Simulation summary

[HSE06 on r2SCAN geometries] non-crystalline Ga2O3, Ga atom (neighbours O at 1.88, 1.89, 1.95, 1.95 and 2.07 Å; nearest metal Ga at 2.84 Å; 4.44 Å from the defect) at an O vacancy holding one H (charge 0; as H on metal; the missing O was bonded to 3 Ga; nearest metals Ga at 1.9 Å, Ga at 2.0 Å, Ga at 3.0 Å, Ga at 3.0 Å and Ga at 3.0 Å) (remark: a learned potential made the glass; this form is never the stable one in HSE06): net s spin on the atom (in its PAW sphere) = 0.004 electrons, net p spin on the atom (in its PAW sphere) = 0.003 electrons, net d spin on the atom (in its PAW sphere) = 0.001 electrons
[HSE06 on r2SCAN+rVV10 geometries] Pca21-phase HfO2 with aluminum on 6.25% of its cation sites, 1.56% of its O sites vacant to compensate and a further 1.56% vacant without compensation, zero pressure, single Hf30Al2O62 SQS realization, lowest switching path found with all atoms free to move independently, 32 f.u. (remark: not checked against measurements; the saddle is unconfirmed; a path that begins at a vacancy wasn't tried): switching barrier = 56.5 meV per formula unit
[TASK] O vacancy near the interface of HfO2/SiO2 on Si(110), in amorphous HfO2, 0.9 Å from the first SiO2/HfO2 interface (interface 2), site coordinated by 3 Hf (remark: one site in one model; a metastable level in HSE06; the same calculation in HSE06 missed its lab check): transition level above valence band of Si (+1/0) = 0.56 eV
[transition-state theory on rev-vdW-DF2//r2SCAN+rVV10] amorphous Al2O3 surface bearing 7.2 OH groups per nm², reaction [C4H9O3P]H* + Hf(NMe2)4 → [C4H9O3P]Hf(NMe2)3* + HNMe2 (Hf(NMe2)4 = tetrakis(dimethylamido)hafnium) at a full inhibitor layer of butylphosphonic acid (bound by BuPO3H2 + OH* → PC4H10O3* + H2O; 5.4 per nm²), 1.11 nm² surface unit cell, gas-phase pressure of 10 Pa (remark: not checked against measurements; a chelated product may be lower; a product has no bond to the surface, and might desorb; one patch of a glass that a learned potential made; other bonds change too; the reference layer relaxed to a lower form; the slab has a lower form; with estimated vibrations): Arrhenius activation energy of desorption of the gaseous product (250 °C) = 0.47 eV, log10 of the rate constant of desorption of the gaseous product in s⁻¹ (250 °C) = 12.3
[binary-encounter-Bethe (BEB) theory on Hartree-Fock orbitals with an ωB97M-V threshold] gaseous FeF(CO), name: carbonylfluoroiron (remark: not checked against measurements; its ionization threshold is unsure; Hartree-Fock's electronic state may differ from DFT's): electron-impact ionization rate coefficient (Maxwellian electrons, kT = 2 eV) = 1.2e-16 m³/s, electron-impact ionization rate coefficient (Maxwellian electrons, kT = 3 eV) = 8.4e-16 m³/s, electron-impact ionization rate coefficient (Maxwellian electrons, kT = 5 eV) = 5.6e-15 m³/s, electron-impact ionization rate coefficient (Maxwellian electrons, kT = 10 eV) = 3.3e-14 m³/s
[DFT-HSE06] dangling bond on a Si atom back-bonded to two Si atoms and one Ge atom near the interface of nitrided SiO2 with Si0.75Ge0.25(110) pseudomorphically strained to Si, 0.6 Å into the Si0.75Ge0.25 from interface 1, total charge 0, reaction: Si• + H2 → Si-H + H (remark: one path at one site in one model; the released atom ends up bonded, not free; an end point may not be fully relaxed; this method missed its lab check): energy of the initial state relative to the neutral dangling bond alone and H2 in the gas = 0.29 eV, reaction energy from separated reactants to separated products = 1.10 eV
[r2SCAN+rVV10] monolayer MoS2, after replacing 11.5 S per nm² by F, 1.40 nm² cell: mean Bader charge (added F bonded to 3 Mo) = -0.74 e, mean F-Mo bond length (added F bonded to 3 Mo) = 2.247 Å
[PBE0-D3(BJ)//ωB97X-D3(BJ)] gas-phase dissociative ionization e⁻ + Hf(NH2)2(NMe2)2 → Hf(NH2)2(NMe2)⁺ + NMe2 + 2 e⁻ (remark: not checked against measurements): thermochemical threshold energy at 0 K = 9.47 eV
[PBEsol ΔSCF on HSE06 geometries] GeO2 on Ge(110), O atom (bonded to 1 H at 0.98 Å and 1 Ge at 1.73 Å with an angle of 116°; 1.9 Å into the amorphous GeO2 from the interface) in a stack (remark: atoms' shifts narrowly missed their lab check; one small model of the interface): core-level O 1s binding-energy shift (relative to the mean line inside the amorphous GeO2) = -0.37 eV, initial-state part of the O 1s shift (relative to the mean line inside the amorphous GeO2) = -0.52 eV, final-state (screening) part of the O 1s shift (relative to the mean line inside the amorphous GeO2) = 0.15 eV
[harmonic transition-state theory on r2SCAN+rVV10//rev-vdW-DF2] the reaction SiHBr2* → SiBr2* + H* on Si-terminated TaSi2(10-12) (remark: the same calculation in rev-vdW-DF2 missed its lab check on barriers): log10 of the forward rate constant in s⁻¹ (200 °C) = 11.2, log10 of the forward rate constant in s⁻¹ (300 °C) = 11.6, log10 of the forward rate constant in s⁻¹ (400 °C) = 11.9, log10 of the backward rate constant in s⁻¹ (300 °C, per site at unit coverages) = 10.4
[HSE06 on r2SCAN geometries] amorphous In2O3, In atom (bonded to 5 O; 3.93 Å from the defect) at an O vacancy (charge 0; the missing O was bonded to 4 In; nearest metals In at 1.8 Å, In at 2.0 Å, In at 2.6 Å, In at 3.0 Å and In at 3.7 Å) (remark: such values missed their lab check, which had only other elements; a learned potential made the glass; it may ionize in a larger cell): quadrupole coupling C_Q of ¹¹⁵In = -264 MHz
[HSE06 + transition-state theory with r2SCAN prefactors] V_O in a-In-Ga-O (In:Ga = 1:2), simulation cell of 180 atoms, sample ID 3 (remark: a learned potential made the glass; not checked against measurements): log10 of the defect's diffusivity in cm²/s (charge +2, at 100 °C) = -14.7, log10 of the defect's diffusivity in cm²/s (charge +2, at 200 °C) = -11.7, log10 of the defect's diffusivity in cm²/s (charge +2, at 300 °C) = -9.9, log10 of the defect's diffusivity in cm²/s (charge +2, at 400 °C) = -8.7